Simulation summary

Formula & Symmetry & System & Method & Calculated VBM–CBM gap [eV] \\
\hline
ordered InSb₀.₇₅As₀.₂₅ & No. 156 & - & GGA-PBEsol & 0.0 \\
BaSrMgAs2 & Cmc21 & at 2 GPa & HISS+SOC & 1.6 \\